HSE06 gives neutral Ni on the Cu site in cubic Cu1 Ni4 Zr1 in F-43m (24-atom simulation cell) a density of electronic states g(E) within roughly 0.4 eV on either side of the Fermi level of 0.423 states/eV per atom.
r2SCAN gives a neutral Ge vacancy (4-fold site) in tetragonal Cu4 Ge3 In1 Sr2 in P-4m2 (30-atom simulation cell) a density of electronic states g(E) within roughly 0.4 eV on either side of the Fermi level of 0.444 states/eV per atom.
r2SCAN predicts that rhombohedral Ba1 La1 Te2 in R3m has a density of electronic states g(E) within roughly 0.4 eV on either side of the Fermi level of 0.525 states/eV per atom.
r²SCAN+SOC gives neutral H at an interstitial site in trigonal C1 Hf6 N2 in P-31m (27-atom simulation cell) a density of electronic states g(E) within roughly 0.4 eV on either side of the Fermi level of 0.592 states/eV per atom.
PBEsol predicts that rhombohedral Al4 Cu1 Ir2 in R-3m has a density of electronic states g(E) within roughly 0.4 eV on either side of the Fermi level of 0.282 states/eV per atom.
r²SCAN+SOC gives orthorhombic Cu5 Ni2 Pt1 in Pbam a density of electronic states g(E) within roughly 0.4 eV on either side of the Fermi level of 0.743 states/eV per atom.
PBEsol predicts that a Ru atom occupying an Ir lattice site in orthorhombic Ca1 Ir1 Pt1 Si2 in Cmme (1 of 6 replaced) has a density of electronic states g(E) within roughly 0.4 eV on either side of the Fermi level of 0.385 states/eV per atom.
rVV10 predicts that TiMo3Te8 in Cm has a density of electronic states g(E) within roughly 0.4 eV on either side of the Fermi level of 0.486 states/eV per atom.
LDA gives φ-AgIn₂ in I4/mcm (remark: doubtful: the k-mesh, or the interpolation on it, may be too coarse) a density of electronic states g(E) within roughly 0.4 eV on either side of the Fermi level of 0.369 states/eV per atom.
r²SCAN+rVV10 predicts that a neutral Ba vacancy in tetragonal Al4 Ba2 Cu1 Ga3 in P-4m2 (30-atom simulation cell) has a density of electronic states g(E) within roughly 0.4 eV on either side of the Fermi level of 0.366 states/eV per atom.
r2SCAN predicts that a Cr atom occupying a W lattice site in rhombohedral C5 Hf2 Ta2 W1 in R-3m (1 of 4 replaced) (remark: doubtful) has a density of electronic states g(E) within roughly 0.4 eV on either side of the Fermi level of 0.267 states/eV per atom, a net magnetic moment of the simulation cell (spin only) of 2.57 μB and a max. atomic spin moment ms of 2.410 μB.
PBEsol predicts that a Zn atom occupying a Ga lattice site (site 2 of 3) in tetragonal Ga4 Pt1 Rh3 Sr2 in P-4m2 (1 of 16 replaced) has a density of electronic states g(E) within roughly 0.4 eV on either side of the Fermi level of 0.409 states/eV per atom.